DFT results

amorphous SiO2 with 4.1 OH per nm², reaction O-[C5H15N2Si]* + Hf(NMe2)4 → O-Hf(NMe2)3* + [C5H15N2Si]NMe2 (Hf(NMe2)4 = tetrakis(dimethylamido)hafnium) at a full inhibitor layer of tris(dimethylamino)(methyl)silane (bound by SiMe(NMe2)3 + H* → SiC5H15N2* + C2H7N; 1.4 per nm²), 1.45 nm² cell, gas at 10 Pa; transition-state theory on optB88-vdW//r²SCAN+rVV10 (remark: not checked against measurements; from a constrained structure, not a true saddle; one patch of a glass that a learned potential made; the separated products may be too high; the slab has a lower form; the true top may be higher; with estimated vibrations); log10(r_net / s⁻¹) per site at 150 °C, competing reactions neglected -12.7; log10(r_net / s⁻¹) per site at 250 °C, competing reactions neglected -11.4; log10(r_net / s⁻¹) per site at 350 °C, competing reactions neglected -10.5